ZrNb3C4 (space group Pm-3m, #221) by PBE (remark: doubtful: it includes the strain energy of another functional's geometry) -> mixing enthalpy with respect to Fm-3m ZrC and Fm-3m NbC -2.720 meV atom⁻¹
ZrNbC2 (space group P4/mmm, #123) by PBEsol (remark: doubtful) -> mixing enthalpy with respect to Fm-3m ZrC and Fm-3m NbC 9.521 meV atom⁻¹